Simulation summary

[Boltzmann equation in r²SCAN] Cu2SnSe2S in Cc, temperature: 300 (remark: without scattering by electrons): Tr(κL)/3 at 300 K from DFT (r2SCAN) and the Boltzmann transport equation = 6.30 W/(m·K), smallest principal value of the lattice thermal conductivity tensor at 300 K calculated with the r²SCAN functional = 6.03 W/(m·K), lattice thermal conductivity anisotropy κ_max/κ_min at 300 K (r2SCAN) = 1.11
[DFT-r2SCAN] SrZn₇O₈ in No. 156, (11-20) surface plane: specific surface energy = 0.6 J m-2
[linear response in r²SCAN] CaNi₄P₂ in No. 136: EPC constant λ = 0.30
[DFT-r2SCAN] Sr₃GeBr₂ in No. 71: BTE-calculated LTC along the a axis at 300 K using r2SCAN = 1.36 W/(m·K), κph(300 K) parallel to b from the Peierls–Boltzmann equation at the r²SCAN level = 2.21 W/(m·K), lattice thermal conductivity along the c axis at 300 K (BTE, r2SCAN) = 0.63 W/(m·K), r2SCAN BTE mean free path Λ50 at 50% thermal conductivity accumulation at 300 K = 11.2 nm, mean κ_lat at 300 K with no phonon–isotope scattering (r2SCAN phonon BTE) = 1.42 W/(m·K), r2SCAN BTE 4ph share of heat-carrying phonon scattering at T = 300 K = 28.4 %
[the Boltzmann equation for a metal (r²SCAN, scaled by Ziman's formula, with PBEsol's spin-orbit correction)] W₂B in No. 87, spin-orbit: if heavy: electrical resistivity due to phonon scattering at 77 K in the Ziman approximation, using r2SCAN with any correction for spin-orbit interaction = 4.27 μΩ cm
[harmonic phonons in HSE06 (as a correction to r²SCAN's)] Mg₂HgZnS₄ in No. 121: HSE06 mean phonon frequency ⟨ω⟩ = 215 cm-1, vibrational zero-point energy (ZPE) with the HSE06 hybrid functional = 39.9 meV per atom, minimum phonon frequency over cell-doubling q-points from HSE06 (negative values denote imaginary frequencies) = 39 cm-1, maximum phonon frequency (HSE06) = 400 cm-1, HSE06 rms displacement of Zn along one axis at 0 K = 0.04862 angstrom
[r²SCAN+rVV10] Zr2Si in I4/mcm, (211) surface: work function φ = 4.1 eV
[r²SCAN+rVV10] Ta₂VSe₆ in No. 162: net magnetization = 0.0 μ_B/atom